V2O5 in C2/m, No. 12 was studied in r²SCAN, where its in-plane conduction-band effective mass equals 2.0 m_e, its density of states effective mass for electrons equals 3.4 m_e, its CB effective density of states at 300 K equals 1.6e+20 per cm³, its gap to the next-higher conduction band equals 1.38 eV, its effective mass of a hole (m*h) equals 2.8 m_e and its in-plane effective mass of holes equals 10 m_e.

KMoH2Cl8 in P-1, No. 2 was studied in r2SCAN+U+rVV10, where its in-plane conduction-band effective mass equals 2.9 m_e, its density of states effective mass for electrons equals 2.8 m_e, its CB effective density of states at 300 K equals 1.2e+20 per cm³, its ΔE to next CB (same spin) equals 0.10 eV, its exchange splitting between the conduction band minima of the two spin channels equals 0.77 eV and its effective mass of a hole (m*h) equals 6.1 m_e.

Within r2SCAN+rVV10, YPuI6 in C2 is found to have an in-plane conduction-band effective mass of 21 m_e, a density of states effective mass for electrons of 12 m_e, a CB effective density of states at 300 K of 1e+21 per cm³, a ΔE to next CB (same spin) of 0.00 eV, an exchange splitting between the conduction band minima of the two spin channels of 1.43 eV and a valence band DOS mass of 20 m_e.

Within r2SCAN+rVV10, GaAlS3 in P21/m is found to have an in-plane conduction-band effective mass of 0.46 m_e, a density of states effective mass for electrons of 0.84 m_e, a CB effective density of states at 300 K of 1.9e+19 per cm³, a gap to the next-higher conduction band of 0.00 eV, an effective mass of a hole (m*h) of 1.2 m_e and an in-plane effective mass of holes of 0.88 m_e.

Within r2SCAN+rVV10, C6H8AgBrN2 in P21/c, No. 14 is found to have an in-plane conduction-band effective mass of 4.1 m_e, a density of states effective mass for electrons of 3.8 m_e, a CB effective density of states at 300 K of 1.8e+20 per cm³, a gap to the next-higher conduction band of 0.00 eV, an effective mass of a hole (m*h) of 7.6 m_e and an in-plane effective mass of holes of 5.9 m_e.

Within r2SCAN+rVV10, NaBeInF4 in P21/m, No. 11 is found to have an in-plane conduction-band effective mass of 0.77 m_e, a density of states effective mass for electrons of 3.2 m_e, a CB effective density of states at 300 K of 1.5e+20 per cm³, a gap to the next-higher conduction band of 0.45 eV, an effective mass of a hole (m*h) of 2.4 m_e and an in-plane effective mass of holes of 3.1 m_e.

Within r2SCAN+rVV10, RhICl2 in C2/m, No. 12 is found to have an in-plane conduction-band effective mass of 2.2 m_e, a density of states effective mass for electrons of 4.2 m_e, a CB effective density of states at 300 K of 2.1e+20 per cm³, a gap to the next-higher conduction band of 0.00 eV, an effective mass of a hole (m*h) of 1.5 m_e and an in-plane effective mass of holes of 1.4 m_e.

C7H6CuN5 in P21, No. 4 was studied in r2SCAN+rVV10, where its in-plane conduction-band effective mass equals 7.2 m_e, its density of states effective mass for electrons equals 12 m_e, its CB effective density of states at 300 K equals 1.1e+21 per cm³, its gap to the next-higher conduction band equals 0.00 eV, its effective mass of a hole (m*h) equals 11 m_e and its in-plane effective mass of holes equals 7.6 m_e.